DFT results

compound	symmetry	system	theory	remark	result
gaseous LaI3	-	name: lanthanum triiodide	ωB97X-D3(BJ)	-	distance between the central La atom and a coordinating I atom 2.904 angstrom; angle I-La-I 120 degrees
hydroxylated monoclinic HfO2(-111), with 2.3 terminal OH and 2.3 bridging OH per nm²	-	N atom (bonded to 2 N, and to Hf of the surface) of intact adsorbed benzotriazole, coverage 0.76 per nm²	PBEsol ΔSCF on r²SCAN+rVV10 geometries	its lab check passed, but had no case like this	N 1s XPS binding energy referred to the vacuum level of the surface before adsorption and calibrated to a single measured peak 406.09 eV
Si3Ge (P-4m2) doped with bismuth to 7.5×10²⁰ cm⁻³ (2.08% of the silicon sites)	-	ordered alloy, periodic array of neutral dopants, site beside 2 Si and 2 Ge, at the undoped r2SCAN lattice, site symmetry mm2, no spin-orbit coupling	LAK on r²SCAN geometries	not checked against measurements; another form is close in energy, and other methods may prefer it	doped-to-undoped band velocity ratio at the Fermi surface, corrected for supercell band folding 0.98; Bloch spectral weight of the unfolded band at the Fermi level EF 82 %; proportion of the band's wavefunction weight on Bi sites at E = EF 8.3 %; Fermi-surface band character from the original atom on the dopant site, before substitution 1.5 %
diamond cubic elemental silicon	Fd-3m	Ir(Si), q = +1	r²SCAN + T-matrix	not checked against measurements	resonance frequency for phonon scattering 2.3 THz
α-AlF3	R-3c	interstitial Zn	DD-RSH-CAM	a lower state may be missing; this method missed its lab check on levels	photoluminescence linewidth at 300 K for recombination of a valence-band hole with the defect in charge state +1 0.95 eV
gas-phase ion-pair formation e⁻ + ScCl2(OEt) → ScCl2⁻ + OEt⁺ (rearranged) + e⁻	-	-	B2GP-PLYP-D3(BJ)//ωB97X-D3(BJ)	not checked against measurements	thermochemical threshold at 0 K 9.97 eV
amorphous In-Zn oxide (In:Zn = 1:5)	-	Zn atom (neighbours O at 1.92, 1.93, 1.99 and 2.00 Å; H at 2.12 Å; nearest metal Zn at 2.69 Å; 2.12 Å from the defect) at interstitial H (charge 0; as H on metal; nearest metals Zn at 1.7 Å, Zn at 1.8 Å, Zn at 2.1 Å, Zn at 3.0 Å and Zn at 3.1 Å)	r²SCAN	a learned potential made the glass; the structure isn't a minimum in HSE06; this form is never the stable one in HSE06	s contribution to the local spin moment in the PAW sphere -0.005 electrons; atomic p spin population (PAW sphere) -0.005 electrons; local d spin magnetization in the PAW sphere 0.031 electrons
4H-carborundum	-	(Mg(Si) + As(Si)) complex, 4H polytype, charge +1, Cs symmetry, local vibrational mode: the 3rd highest of 4, mostly of atoms other than the defect's Mg, in a phonon gap	r²SCAN	its lab check passed, but had no case like this	ω_harm 662 cm^-1; vibrational frequency in the harmonic approximation with magnesium-26 rather than magnesium-24 in the defect center 661 cm^-1; ω_harm (one ¹²C → ¹³C, 2.10 Å from defect Mg) 647 cm^-1
H2S adsorbed on bare amorphous Al2O3	-	coverage 0.90 per nm², intact	rev-vdW-DF2//r²SCAN+rVV10	not checked against measurements; one small patch, and a learned potential made the glass; at best metastable, as a reacted form is lower in r2SCAN+rVV10	adsorption energy E_ads (negative = exothermic) -0.81 eV
dissociative electron attachment to gas-phase VO(OH)3 yielding V(OH)3⁻ + O	-	-	r²SCAN-D4//ωB97X-D3(BJ)	not checked against measurements	thermochemical threshold at 0 K 5.97 eV
dissociative ionization of gaseous GaFBr into GaBr + F⁺ + 2 e⁻ by electron impact	-	-	r²SCAN-D4//ωB97X-D3(BJ)	not checked against measurements	thermochemical threshold at 0 K 20.86 eV
gaseous CoCl2(py)	-	py: pyridine	PBE0-D3(BJ)	-	central-atom-to-ligand Co-Cl distance 2.152 angstrom; central-atom-to-ligand Co-N distance 2.043 angstrom; IAO charge on the central Co 1.20 e; QTAIM charge on the central Co 1.19 e